When VPd6In (P4/mmm) is calculated with r2SCAN+SOC, the net moment is 0.14 μB/atom.
When VMoSiGe (#25) is calculated with HSE06 (remark: doubtful: it relaxed to a cell whose proportions differ from the given one's by over 8%), the volume is 14.4 Å³/atom.
We ran PBEsol+U on AgNi<sub>2</sub>AlO<sub>4</sub> (#121) ((110) biaxial strain, ε = +2.4%) and found that its largest spin moment on one atom is 1.641 μB.
We ran r2SCAN+rVV10+SOC on Sn3TeSe5 (R3) (+1.5% biaxial strain in the (0001) plane, other dimensions held) and found that its energy relative to the unstrained cell is 4.866 meV/atom and its mean in-plane stress, positive in tension is 1.831 GPa.
We ran r2SCAN on RbInSe (Cmcm) (+2% uniaxial strain along [010], other dimensions held) and found that its lowest optical phonon at the zone centre (negative if imaginary) is 44.22 cm⁻¹.
When WN<sub>2</sub> (#187) is calculated with PBEsol, the static permittivity is 13.7.
When TeSe<sub>2</sub> (#5) is calculated with rVV10, the lowest optical phonon at the zone centre (negative if imaginary) is 99.77 cm⁻¹.
We ran HSE06 on CsKIn<sub>2</sub>O<sub>2</sub> (#8) ([001], [010] shear strain component = +2.4%) and found that its computed smallest direct gap is 1.935 eV, its energy relative to the unstrained cell is 0.793 meV/atom and its shear stress is 0.374 GPa.
When TiVC<sub>2</sub> (#156) (constrained to the TiSiC<sub>2</sub> lattice) is calculated with PBEsol, the density of states within about 0.2 eV of the Fermi level is 0.549 states/eV per atom and the mean Fermi velocity is 3.192 10⁵ m/s.
We ran r2SCAN on MgLaAgAu (R3m) and found that its resistivity times mean free path, ρλ (in the basal plane) is 10.19 10⁻¹⁶ Ω m².
We ran GW (G0W0 from HSE06) on RbBa<sub>2</sub>TaO<sub>5</sub> (#71) ((010) biaxial strain, ε = +1.6%) and found that its computed smallest direct gap is 4.957 eV.
When BaTiS3 (P4mm) is calculated with PBEsol, the energy of formation is -1.73 eV/atom.
When V<sub>2</sub>Nb<sub>3</sub>N<sub>5</sub> (#187) (constrained to the Ta<sub>2</sub>Nb<sub>3</sub>N<sub>5</sub> lattice) is calculated with WC, the density of states within about 0.2 eV of the Fermi level is 0.161 states/eV per atom.
We ran HSE06 on Ag<sub>10</sub>InSn (#12) and found that its volume is 18.5 Å³/atom.
We ran PBEsol+DMFT on MnCo<sub>2</sub>Pd (#99) (3 GPa) and found that its largest lasting moment of a d shell in the paramagnet is 3.721 μB and its largest instantaneous moment of a d shell is 3.847 μB.
We ran r2SCAN on CsK4CuO2S (P4/mmm) and found that its volume is 28.3 Å³/atom.
We ran PBEsol on MgCdHg<sub>3</sub>O<sub>5</sub> (#1) and found that its volume is 15.6 Å³/atom.
When LaInSeS (#6) is calculated with r2SCAN, the hole mass (harmonic mean over directions) is 0.428 m_e.
We ran PBEsol on AlB2-type VB<sub>2</sub> (#191) ([0001], [1-100] shear strain component = +4.5%) and found that its lowest optical phonon at the zone centre (negative if imaginary) is 441.2 cm⁻¹.
We ran LDA+SOC on SnWSe<sub>2</sub>Te<sub>2</sub> (#156) and found that its computed band gap is 0.00 eV.
We ran HSE06 on Mg<sub>3</sub>HgS<sub>3</sub>Se (#8) and found that its volume is 24.3 Å³/atom.
When BaAlBSnO<sub>6</sub> (#146) is calculated with vdW-DF2, the energy of formation is -2.65 eV/atom.
When NiCuS<sub>2</sub> (#115) is calculated with SCAN+rVV10, the density of states within about 0.4 eV of the Fermi level is 0.913 states/eV per atom.
In experiments on unstrained TiO2 (anatase, I41/amd), the smallest direct gap is 3.5 eV. When TiO<sub>2</sub> (#160) (constrained to the MoO<sub>2</sub> lattice) is calculated with r2SCAN+D3(BJ), the computed smallest direct gap is 1.721 eV.
We ran PBEsol on CuGe<sub>2</sub>As<sub>3</sub> (#9) and found that its shear modulus (Hill average) is 35.94 GPa, its Young's modulus (Hill average) is 92.39 GPa, its Poisson's ratio (Hill average) is 0.285, its longitudinal speed of sound in a polycrystal is 4.666 km/s, its transverse speed of sound in a polycrystal is 2.557 km/s and its elastic Debye temperature is 303.7 K.
Experimentally, ErAl2 (C15, Fd-3m) has an ordered moment of 8.3 μB (for Er, neutron diffraction). We ran r2SCAN on ErAl2 (P6/mmm) and found that its elastic constant C44 is 84.46 GPa, its largest spin moment on one atom is 2.868 μB, its Poisson's ratio (Hill average) is 0.153, its longitudinal speed of sound in a polycrystal is 5.264 km/s, its transverse speed of sound in a polycrystal is 3.369 km/s and its elastic Debye temperature is 404.3 K.
When La<sub>3</sub>LuS<sub>4</sub>TeSe (#1) is calculated with HSE06, the mean distance from La to its 6 nearest neighbours is 2.948 Å.
We ran PBEsol on ZrScAu<sub>2</sub> (#99) and found that its volume is 19.2 Å³/atom.
When YIn<sub>2</sub>AlN<sub>4</sub> (#65) is calculated with PBEsol, the volume is 11.9 Å³/atom.
When TaNb<sub>2</sub>Mo<sub>3</sub> (#65) is calculated with PBEsol, the elastic Debye temperature is 370.8 K.
When MgZrNi2 (Fm-3m) is calculated with r2SCAN-L, the density of states within about 0.2 eV of the Fermi level is 0.726 states/eV per atom and the mean Fermi velocity is 4.550 10⁵ m/s.
We ran PET-MAD-S 1.6 (machine-learned potential) on ordered CdS<sub>0.6</sub>Se<sub>0.4</sub> (#160) and found that its energy of formation is -0.80 eV/atom.